First-principles data

the third intermediate in the aqueous cleavage of the Si-O bond of Si(OSiH3)F2-OSiH3 (a cluster model of SiO2) by water (helped by H2PO4⁻), 3 further explicit waters, etchant at 1 mol/L, associative path; at this point: adduct
functional: ωB97M-V/SMD//B3LYP-D4
Si-O WBO (bond to leaving group): 0.38
IAO net charge q(Si) of the central atom: 1.97 e
net atomic charge of the leaving O from IAO population analysis: -0.86 e

the gas-phase dissociative ionization e⁻ + ZrEtCl3 → ZrCl3⁺ + C2H5 + 2 e⁻
functional: B2GP-PLYP-D3(BJ)//ωB97X-D3(BJ)
remark: not checked against measurements
reaction threshold energy from thermochemistry at 0 K: 10.68 eV

gas-phase dissociative ionization e⁻ + TiCp(NMe2) → Ti(NMe2)⁺ + Cp + 2 e⁻
functional: r2SCAN-D4//ωB97X-D3(BJ)
remark: not checked against measurements
reaction threshold energy from thermochemistry at 0 K: 10.06 eV

baddeleyite-type HfO2, chromium substituting for hafnium (Cr_Hf), charge 0, spin 1, about C1 symmetry
functional: r2SCAN on HSE06 geometries
spin population summed over all Cr atoms: 2.03 electrons
spin population summed over all Hf atoms: 0.03 electrons
spin population summed over all O atoms: -0.06 electrons

thermal ALD of Rh on Rh(111) from RhF6, then Si2H6, doses: 10 Pa for 2 s then 100 Pa for 10 s, with 5 s purges
functional: a mean-field microkinetic model on optB88-vdW//rev-vdW-DF2 (worse than guessing on published processes)
remark: this model missed its lab check; some by-products' volatility is assumed; saturation is unsure, as dense layers rebuild the surface; self-limited growth, with solid RhSi favoured
net Rh loading per cycle at T = 100 °C: 4.6 atoms/nm²

(111)-oriented bixbyite-phase In2O3 with HF adsorbed on its previously bare surface at an areal density of 1.7 nm⁻², reaction HF(g) → HF(surface, split or whole), 1.78 nm² cell
functional: HSE06//r2SCAN+rVV10
remark: not checked against measurements
cumulative average reaction energy up to this coverage, starting from zero: -1.74 eV
average ΔE of reaction over the coverage range from 0.6 per nm² to the present coverage: -1.68 eV

bimolecular gas-phase abstraction step SiH3 + Al(CH3)2Cl → SiH3Cl + Al(CH3)2
functional: PW6B95-D3(BJ)//ωB97X-D3(BJ)
heat of reaction ΔH at 298 K: 55.6 kJ mol⁻¹

alpha-quartz SiO2 in No. 154, boron substituting for silicon neighboring magnesium substituting for silicon (B_Si–Mg_Si), charge -1, C1 symmetry, local vibrational mode: the 4th highest of 4, in a phonon gap
functional: r2SCAN
remark: its lab check passed, but had no case like this; may lie within the host's longitudinal optical band
harmonic wavenumber ν̃: 895 1/cm
harmonic vibrational frequency with the defect's ¹¹B replaced by ¹⁰B: 901 1/cm

H/GaN(10-10) (single adatom, bare surface)
functional: r2SCAN+rVV10
remark: this method missed its lab check on barriers
hopping barrier along the easiest diffusion direction: 2.062 eV
hopping diffusion barrier along the second easiest direction: 2.423 eV

4H-SiC in P63mc, Cl on C's site next to a vacancy of C, on the hexagonal site of C and the hexagonal site of C, net spin 0 μB at charge +1 and 1 μB at charge 0
functional: HISS
configuration-coordinate difference ΔQ between the q = +1 and q = 0 equilibrium geometries: 1.53 amu^½ Å
maximum atomic displacement between charge states +1 and 0: 0.27 Å

amorphous Si3N4 slab terminated by NH2 (4.3 nm⁻²) and NH (4.3 nm⁻²), surface N atom (bonded to 3 H and Si; donating an H bond to F, donating 2 H bonds to N; 0.9 Å below the adsorbate-free surface's top heavy atom) beside reacted MoF6 (split into F5Mo (on N) and F (on Si)), coverage 0.86 per nm²
functional: PBEsol ΔSCF on r2SCAN+rVV10 geometries
remark: its lab check passed, but had no case like this; one small patch, and a learned potential made the glass; the surface is metastable, as it has a lower form; other products may be lower
N 1s XPS binding energy referred to the vacuum level of the surface before adsorption and calibrated to a single measured peak: 404.25 eV
XPS chemical shift of N 1s from the substrate component: 3.09 eV

wurtzite AlN doped with 8.33% Sc on the cation sites, stress-free, one quasi-random Al44Sc4N48 cell, single domain
functional: PBEsol
e33 piezoelectric coefficient: 1.82 C/m²
e31 piezoelectric coefficient: -0.68 C/m²
e15 piezoelectric coefficient: -0.32 C/m²
e31,f: -1.38 C/m²

the gas-phase reaction ReEt(CO)5 → ReEt(CO)4 + CO
functional: PBE0-D3(BJ)
R(Re-C_LG) in the reactant, LG = leaving group: 1.991 Å
summed Wiberg-Mayer bond order to the departing ligand: 0.81
relaxed force constant of the bond that breaks: 266 N/m
net Bader charge on the leaving group in the reactant: -0.18 e
De to unrelaxed fragments: 227 kJ mol⁻¹

ZnInGaO4 in No. 160, phosphorus substituting for oxygen (P_O), on the 3a site with 3 Ga neighbours at a mean 1.91 Å
functional: HSE06
minimum P–O interatomic distance in charge state +5: 1.53 Å
distance of the P atom from the lattice site, charge +5: 1.50 Å
minimum P–O interatomic distance in charge state +3: 1.55 Å
distance of the P atom from the lattice site, charge +3: 1.83 Å
minimum P–O interatomic distance in charge state +1: 1.66 Å
distance of the P atom from the lattice site, charge +1: 0.71 Å

RhH(PF3)* → Rh(PF3)* + H* step on the Si-terminated RhSi(011) slab (MnP prototype, axes b < a < c)
functional: rev-vdW-DF2
remark: this method puts whole depositions too far uphill
reaction energy relative to isolated adsorbed species, without coadsorbate interactions: 0.18 eV

the reaction SiCl2CH3* → CH3* + SiCl2* on Si-terminated Mo3Si(110)
functional: optB88-vdW//rev-vdW-DF2
remark: the same calculation in rev-vdW-DF2 missed its lab check
ETS − EIS, with the adsorbed reactant as initial state: 1.18 eV